Compound	Space group	Method	Result
Nb2Rh6B	Fm-3m, #225	r²SCAN	average net Bader charge per Nb atom 1.52 e; average net Bader charge per Rh atom -0.54 e; average net Bader charge per B atom 0.23 e
Sc2InGe	P2_1/m, #11	r²SCAN	average net Bader charge per Sc atom 1.47 e; average net Bader charge per In atom -1.19 e; average net Bader charge per Ge atom -1.76 e
Y2Ag2Al	Immm	r²SCAN	average net Bader charge per Y atom 1.58 e; average net Bader charge per Ag atom -1.59 e; average net Bader charge per Al atom 0.03 e
Ca2PdScO6	P2_1/c, #14	r²SCAN	average net Bader charge per Ca atom 1.60 e; average net Bader charge per Pd atom 1.64 e; average net Bader charge per Sc atom 2.07 e; average net Bader charge per O atom -1.15 e
RbLiBi2Mo4O16	C2/c	r²SCAN	average net Bader charge per Rb atom 0.91 e; average net Bader charge per Li atom 0.92 e; average net Bader charge per Bi atom 2.13 e; average net Bader charge per Mo atom 2.74 e; average net Bader charge per O atom -1.07 e
SrGaAl	P4/nmm, #129	r²SCAN	average net Bader charge per Sr atom 1.27 e; average net Bader charge per Ga atom -1.76 e; average net Bader charge per Al atom 0.49 e
ZrPd4Zn2Ga	P4/mmm, #123	r²SCAN	average net Bader charge per Zr atom 1.74 e; average net Bader charge per Pd atom -0.74 e; average net Bader charge per Zn atom 0.32 e; average net Bader charge per Ga atom 0.57 e
BaCaAu2	P4/mmm	r²SCAN	average net Bader charge per Ba atom 1.19 e; average net Bader charge per Ca atom 1.40 e; average net Bader charge per Au atom -1.30 e
La5AuSn3	P6_3/mcm, #193	r²SCAN	average net Bader charge per La atom 1.31 e; average net Bader charge per Au atom -1.09 e; average net Bader charge per Sn atom -1.82 e
Ti4SnS8	R-3m, #166	r²SCAN	average net Bader charge per Ti atom 1.79 e; average net Bader charge per Sn atom 1.32 e; average net Bader charge per S atom -1.06 e
Cs3WF6	P4/mnc, #128	r2SCAN+U	average net Bader charge per Cs atom 0.92 e; average net Bader charge per W atom 2.19 e; average net Bader charge per F atom -0.83 e
RbAgSrI4	P2_1/m, #11	r2SCAN+rVV10	average net Bader charge per Rb atom 0.84 e; average net Bader charge per Ag atom 0.26 e; average net Bader charge per Sr atom 1.57 e; average net Bader charge per I atom -0.67 e
Ba3Zn2As2P2	C2/m	r2SCAN+rVV10	average net Bader charge per Ba atom 1.31 e; average net Bader charge per Zn atom 0.48 e; average net Bader charge per As atom -1.09 e; average net Bader charge per P atom -1.37 e
Pr5Ga3	P4/ncc, #130	r²SCAN	average net Bader charge per Pr atom 1.03 e; average net Bader charge per Ga atom -1.72 e
Li4PtIrO6	C2, #5	r²SCAN	average net Bader charge per Li atom 0.91 e; average net Bader charge per Pt atom 1.52 e; average net Bader charge per Ir atom 1.69 e; average net Bader charge per O atom -1.14 e
AgAu2F8	P2_1/c, #14	r²SCAN	average net Bader charge per Ag atom 1.31 e; average net Bader charge per Au atom 1.59 e; average net Bader charge per F atom -0.56 e